DFT results

* a-Zr2Al2O7, reaction Zr-O + NH3 → Zr-NH2 + H-O of one molecule with one Zr-O bond, at one 2.17 Å bond picked as typical, with the attacked Zr bonded to 8 O, and the leaving O to 1 Al and 2 Zr at angles of 97° and 112° to the bond, in the product: r²SCAN+rVV10 (remark: a learned potential made the glass; other bonds change too; the attacked bond doesn't fully break) attacked-Zr Bader charge 2.63 e, net atomic charge of the leaving O from Bader analysis -1.42 e, Bader charge on the N atom of the molecule -1.38 e, Bader charge on the transferred H atom 0.63 e